Simulation summary

According to r2SCAN meta-GGA, near-interfacial V_O defect with one H atom added, a-La₂O₃ on a-HfO₂ (at a depth of 0.5 Å in amorphous HfO₂ from interface 1) (remark: one site in one model; shallow levels aren't counted; the passivant doesn't stay bonded at the defect; includes a wider rearrangement of the stack) has an equilibrium trap charge state with EF at Ev of a-La₂O₃ of 3 e and a stable charge state with the Fermi level at the conduction band minimum of a-La₂O₃ of -1 e. According to HSE06 hybrid DFT, near-interfacial V_O defect with one F atom added, a-La₂O₃ on a-SiO₂ (at a depth of 0.5 Å in amorphous La₂O₃ from interface 1) (remark: one site in one model; shallow levels aren't counted; includes a wider rearrangement of the stack) has an equilibrium trap charge state with EF at Ev of a-La₂O₃ of 1 e and a stable charge state with the Fermi level at the conduction band minimum of a-La₂O₃ of -1 e.